DFT results

- tetragonal Ga₂IrRhLa (space group P4/nmm, No. 129): r²SCAN PDOS(EF) of lanthanum 5d orbitals per eV per atom of La 0.48, PDOS(EF) of lanthanum 4f orbitals per eV per atom of La 0.075, PDOS(EF) of rhodium 4d orbitals per eV per atom of Rh 0.20, PDOS(EF) of iridium 5d orbitals per eV per atom of Ir 0.51, PDOS(EF) of gallium 4s orbitals per eV per atom of Ga 0.053, PDOS(EF) of gallium 4p orbitals per eV per atom of Ga 0.34
- orthorhombic Zn₃Cu₂Ca₃ (space group Cmcm, No. 63): r²SCAN PDOS(EF) of calcium 3d orbitals per eV per atom of Ca 0.69, PDOS(EF) of copper 3d orbitals per eV per atom of Cu 0.072, PDOS(EF) of zinc 3d orbitals per eV per atom of Zn 0.006
- rhombohedral Ga₃Ca₄ (space group R3̄m, No. 166): r²SCAN PDOS(EF) of calcium 3d orbitals per eV per atom of Ca 0.27, PDOS(EF) of gallium 4s orbitals per eV per atom of Ga 0.041, PDOS(EF) of gallium 4p orbitals per eV per atom of Ga 0.72
- Hf5NbRu4 (space group P4/mmm): r²SCAN PDOS(EF) of hafnium 5d orbitals per eV per atom of Hf 0.33, PDOS(EF) of niobium 4d orbitals per eV per atom of Nb 0.99, PDOS(EF) of ruthenium 4d orbitals per eV per atom of Ru 0.15
- tetragonal Co₂MnCr (space group P4/mmm, No. 123): r²SCAN PDOS(EF) of chromium 3d orbitals per eV per atom of Cr 1.64, PDOS(EF) of manganese 3d orbitals per eV per atom of Mn 0.66, PDOS(EF) of cobalt 3d orbitals per eV per atom of Co 0.50
- trigonal Ga₁₂Au₇Sr₂ (space group P3̄, No. 147): r²SCAN PDOS(EF) of strontium 4d orbitals per eV per atom of Sr 0.30, PDOS(EF) of gold 5d orbitals per eV per atom of Au 0.084, PDOS(EF) of gallium 4s orbitals per eV per atom of Ga 0.092, PDOS(EF) of gallium 4p orbitals per eV per atom of Ga 0.34
- tetragonal WVNb₂ (space group P4/mmm, No. 123): r²SCAN PDOS(EF) of niobium 4d orbitals per eV per atom of Nb 0.64, PDOS(EF) of vanadium 3d orbitals per eV per atom of V 0.99, PDOS(EF) of tungsten 5d orbitals per eV per atom of W 0.46
- triclinic ordered Hg₁.₇₅Cd₀.₂₅H₃ (space group P1̄, No. 2): r²SCAN PDOS(EF) of mercury 5d orbitals per eV per atom of Hg 0.001, PDOS(EF) of cadmium 4d orbitals per eV per atom of Cd 0.00, PDOS(EF) of hydrogen 1s orbitals per eV per atom of H 0.003
- hexagonal SnAgTh (space group P6₃/mmc, No. 194): r²SCAN PDOS(EF) of thorium 6d orbitals per eV per atom of Th 1.04, PDOS(EF) of thorium 5f orbitals per eV per atom of Th 0.25, PDOS(EF) of silver 4d orbitals per eV per atom of Ag 0.043, PDOS(EF) of tin 5s orbitals per eV per atom of Sn 0.008, PDOS(EF) of tin 5p orbitals per eV per atom of Sn 0.12
- monoclinic AlCo₄Y₄ (space group C2/m, No. 12): r²SCAN PDOS(EF) of yttrium 4d orbitals per eV per atom of Y 0.62, PDOS(EF) of cobalt 3d orbitals per eV per atom of Co 0.59, PDOS(EF) of aluminum 3p orbitals per eV per atom of Al 0.51
- tetragonal Ga₂InRh₂ (space group P4/mbm, No. 127): r²SCAN PDOS(EF) of rhodium 4d orbitals per eV per atom of Rh 0.33, PDOS(EF) of indium 5s orbitals per eV per atom of In 0.064, PDOS(EF) of indium 5p orbitals per eV per atom of In 0.19, PDOS(EF) of gallium 4s orbitals per eV per atom of Ga 0.029, PDOS(EF) of gallium 4p orbitals per eV per atom of Ga 0.13
- hexagonal NbCrSe₄ (space group P6̄m2, No. 187): r²SCAN+rVV10 PDOS(EF) of chromium 3d orbitals per eV per atom of Cr 0.73, PDOS(EF) of niobium 4d orbitals per eV per atom of Nb 0.21, PDOS(EF) of selenium 4p orbitals per eV per atom of Se 0.19
- Hf2Co21B6 (space group Fm-3m): r²SCAN PDOS(EF) of hafnium 5d orbitals per eV per atom of Hf 0.29, PDOS(EF) of cobalt 3d orbitals per eV per atom of Co 1.12, PDOS(EF) of boron 2p orbitals per eV per atom of B 0.20
- monoclinic Ru₃CoAs₈ (space group P2/m, No. 10): r²SCAN PDOS(EF) of cobalt 3d orbitals per eV per atom of Co 0.43, PDOS(EF) of ruthenium 4d orbitals per eV per atom of Ru 0.074, PDOS(EF) of arsenic 4s orbitals per eV per atom of As 0.006, PDOS(EF) of arsenic 4p orbitals per eV per atom of As 0.050
- CeEuPt2Ge4 (space group Amm2): r²SCAN PDOS(EF) of cerium 5d orbitals per eV per atom of Ce 0.44, PDOS(EF) of cerium 4f orbitals per eV per atom of Ce 0.74, PDOS(EF) of europium 5d orbitals per eV per atom of Eu 0.37, PDOS(EF) of europium 4f orbitals per eV per atom of Eu 1.03, PDOS(EF) of platinum 5d orbitals per eV per atom of Pt 0.25, PDOS(EF) of germanium 4s orbitals per eV per atom of Ge 0.073
- monoclinic Sn₃Ga₅Ba₂ (space group C2/c, No. 15): r²SCAN PDOS(EF) of barium 5d orbitals per eV per atom of Ba 0.24, PDOS(EF) of gallium 4s orbitals per eV per atom of Ga 0.068, PDOS(EF) of gallium 4p orbitals per eV per atom of Ga 0.21, PDOS(EF) of tin 5s orbitals per eV per atom of Sn 0.050, PDOS(EF) of tin 5p orbitals per eV per atom of Sn 0.22